Crystal; Space group; Functional; Average Al-site bond length (6 nearest neighbors) [Å]
LaAlSi2O7; C2; DFT (PBEsol); 1.961
YAlSi2O7; C2; DFT (PBEsol); 1.937
Y4Sc3AlN8; P2/m; DFT (PBEsol); 2.220
LuAlSi2O7; C2/c; DFT (r2SCAN); 2.051
Sc5AlN6; C2/m; DFT (r2SCAN); 2.159
LaY2AlO6; Cm; DFT (PBE); 2.181